Calculated properties

Formula & Space group & Case & Theory & Remark & Result \\
\hline
e + Cr(C$_6$H$_6$) → C$_6$H$_6$+ + Cr- + e (ion-pair production, gas phase) & - & - & PBE0-D3(BJ)//ωB97X-D3(BJ) & not checked against measurements & thermochemical threshold energy at 0 K 8.94 eV \\
gaseous GaH3(CO) & - & name: carbonyltrihydridogallium & binary-encounter-Bethe (BEB) theory on Hartree-Fock orbitals with an ωB97M-V threshold & this method missed its lab check & peak total electron-impact ionization cross section 6.86 Å² \\
non-crystalline In–Ga–Zn oxide with [In]:[Ga]:[Zn] = 1:3:2 & - & Ga atom (neighbours O at 1.82, 1.82, 1.84 and 1.93 Å; nearest metal Zn at 2.82 Å; 3.68 Å from the defect) at an O vacancy (charge +2; the missing O was bonded to 1 In, 1 Ga and 2 Zn; nearest metals Ga at 2.0 Å, Zn at 2.1 Å, Zn at 2.5 Å, In at 2.7 Å and Ga at 3.5 Å) & r2SCAN ΔSCF & not checked against measurements; a learned potential made the glass; includes a lasting rearrangement of the glass; without the cell's charged background, about 0.2 eV higher per unit of positive charge & core-level Ga 2p binding-energy shift (relative to its element's mean in the defect-free film) 0.16 eV \\
α-Al$_2$O$_3$ & - & lanthanum-gallium pair (LaAl–GaAl), most stable configuration of each charge state & r²SCAN & not checked against measurements & lowest principal value of the elastic dipole (positive if it expands the crystal) (charge -2, Fermi level at the valence band top) 21.5 eV; middle principal value of the elastic dipole (positive if it expands the crystal) (charge -2, Fermi level at the valence band top) 62.8 eV; highest principal value of the elastic dipole (positive if it expands the crystal) (charge -2, Fermi level at the valence band top) 73.0 eV \\
non-crystalline In–Ga–Zn oxide with [In]:[Ga]:[Zn] = 1:4:1 & - & Ga atom (bonded to 5 O; to 4 O without the defect; 3.27 Å from the defect) at interstitial H (charge -1; as a hydroxyl; nearest metals Ga at 2.4 Å, Ga at 2.7 Å, In at 2.8 Å, In at 3.0 Å and Ga at 3.1 Å) & r²SCAN & not checked against measurements; a learned potential made the glass; metals trap two of the electrons, and in HSE06 such forms are almost never as stable as charge +1; without the cell's charged background, about 0.2 eV higher per unit of positive charge; with the core hole its sign may differ & initial-state Ga 1s binding-energy shift (relative to its element's mean in the defect-free film) -0.08 eV; initial-state Ga 1s binding-energy shift (relative to the same atom without the defect) -0.33 eV \\
a Si vacancy near the interface of SiO2 on the polar faces of 4H-SiC (model 3) & - & 3.2 Å into the 4H-SiC from interface 1, the Si face, (0001), of 4H-SiC against SiO2, at a site bonded to 4 C & HSE06 & one site in one model; the defect moves or rebonds away from this site & net spin moment (charge state +1) 1 μB; shortest distance across the vacancy, C-C (charge state +1) 1.56 Å; largest Hirshfeld spin of one atom, on C (charge state +1) 0.48 μB \\
Si$_2$H$_6$* dissociation to SiH$_3$SiH$_2$* + H* on Cl/Mo(321) with 7.2 Cl atoms/nm² & - & supercell area of 1.11 nm² & harmonic transition-state theory on optB88-vdW//rev-vdW-DF2 & the same calculation in rev-vdW-DF2 missed its lab check on clean surfaces' barriers; the layer rearranges into a higher form than its reference, and a lower one may exist; an adsorbed state may be short-lived; it may split as it lands & log10 of the forward rate constant in s⁻¹ (200 °C) 12.1; log10 of the forward rate constant in s⁻¹ (300 °C) 12.3; log10 of the forward rate constant in s⁻¹ (400 °C) 12.4 \\
non-crystalline SiO$_2$ bearing 4.1 fluorine atoms per nm² & - & etch step (*O)SiF3 + *Si-F → *O-*Si + SiF4(g) (SiF4 leaving, with a neighbour's F; once the site has reacted with 2 HF), Si center with bond distances of 1.56, 1.57 and 1.57 Å to F and 1.60 Å to O before reaction, 1.60 Å bond cleaved, 1.45 nm² simulation cell & r2SCAN+rVV10 & this method missed its lab check on barriers; one patch of a glass that a learned potential made; one site of one small amorphous model; the surface is metastable, as it has a lower form & activation barrier 3.39 eV; reverse barrier (from the adsorbed products) 1.24 eV \\
gaseous YCpH & - & name: (cyclopentadienyl)hydridoyttrium & ωB97M-V//ωB97X-D3(BJ) & not checked against measurements & adiabatic electron affinity 0.63 eV \\
Ru(0001), with a quarter layer of O in hcp hollows (2×2) & - & band of the rock of CH3 bonded to N (mixed with the antisymmetric deformation of CH3 bonded to N; the higher in wavenumber of 2 such; 4 modes per cell) at the reacting site after the step Ti(NMe2)4 → Ti(NMe2)3* + NMe2*, 1.0 nm² cell & r2SCAN+rVV10 & the product may have lower forms & share of the named motion in the band 73 % \\
SiO$_2$ on the Si$_3$N$_4$ substrate & - & added Si atom (bonded to 3 N at 1.76 to 1.79 Å and 1 Si at 2.40 Å; 6.6 Å into the amorphous Si3N4 from the interface) at interstitial Si (charge 0; 6.6 Å into the amorphous Si3N4 from the interface) in a stack & r2SCAN ΔSCF on HSE06 geometries & atoms' shifts narrowly missed their lab check; one small model of the interface; includes a wider rearrangement of the stack; a bond of the stack has broken; the frozen core made Si's shifts 12% too large in test molecules & core-level Si 2p binding-energy shift (relative to the mean line inside the amorphous Si3N4 without the defect) -1.42 eV \\
diamond-cubic Ge & Fd$\bar{3}$m & substitutional technetium impurity (TcGe), spin-polarized, total moment 1 μB at charge state 0 and 0 μB at charge state -1 & HSE06 + one-dimensional multiphonon theory & other routes probably dominate; such values missed their lab check badly, and real capture can be far faster & direct multiphonon capture cross-section at 300 K (hole capture at charge -1) 4.3e-20 cm²; direct multiphonon capture cross-section at 150 K (hole capture at charge -1) 8.1e-20 cm²; direct multiphonon capture cross-section at 450 K (hole capture at charge -1) 2.9e-20 cm²; direct multiphonon capture coefficient at 300 K (hole capture at charge -1) 8.2e-13 cm³/s; activation energy of the capture cross-section near 300 K (hole capture at charge -1) -0.03 eV \\
free-standing (110) slab of zinc blende (F-43m) GaN, 10 cation layers thick & - & Miller indices referred to a 4.5 × 4.5 × 4.5 Å cell, 2×2 surface cell, 6 H$_2$O adsorbed per 57 Å² cell on each surface & r2SCAN on r2SCAN+rVV10 geometries & the same calculation in r2SCAN+rVV10 missed its lab check & surface energy (mean of both faces, relative to the crystal and free H2O at 0 K) -1.1 J/m²; energy change from the bare film (per H2O taken up, negative if favorable) -1.862 eV \\
perovskite BaTiO$_3$:Sc,F (1 Sc_Ti + 1 F_O per 8 f.u.) & - & lowest-energy configuration found, zero stress, space group Cm, pseudocubic axes with a ≤ b ≤ c & PBEsol on r2SCAN+rVV10 geometries & not checked against measurements & mean Born effective charge of Ba along a 2.75 e; mean Born effective charge of Ba along b 2.75 e; mean Born effective charge of Ba along c 2.87 e; mean Born effective charge of Ti along a 6.17 e; mean Born effective charge of Ti along b 6.17 e; mean Born effective charge of Ti along c 5.48 e \\
short-circuited TiN(111)/Pca2_1-Hf$_{0.5}$Zr$_{0.5}$O$_2$(001)/TiN(111) heterostructure with each electrode terminated by its Ti plane & - & 8 cation planes thick, ordered alloy, rock-salt TiN strained to fit the film, abrupt single-domain model, polarization counted from cubic fluorite, with Hf in place of all the outermost cations at its top interface, polarized toward the top interface, planes counted from the interface that the polarization points away from & r2SCAN+rVV10 & not checked against measurements & out-of-plane polar cation-anion offset in cation plane 2 0.28 Å; out-of-plane polar cation-anion offset in cation plane 3 0.29 Å; out-of-plane polar cation-anion offset in cation plane 4 0.29 Å; out-of-plane polar cation-anion offset in cation plane 5 0.29 Å; out-of-plane polar cation-anion offset in cation plane 6 0.29 Å; out-of-plane polar cation-anion offset in cation plane 7 0.29 Å \\
GaSb (F-43m) with 6.25% of the Sb atoms replaced by C (1.1×10²¹ cm⁻³) & - & periodically arranged neutral impurities, cell dimensions from r2SCAN+rVV10 for the undoped crystal, no spin-orbit interaction & HSE06 on r2SCAN geometries & this method missed its lab check & calculated change in the band gap on doping (between the host-like band edges) -0.489 eV \\